Computed values

Crystal, Symmetry, Case, Method, Calculated bandgap [eV]
Ca1 Mg1 S2, P4/mmm, (001)-plane biaxial strain: +2.4%, LC-ωPBE, 8.1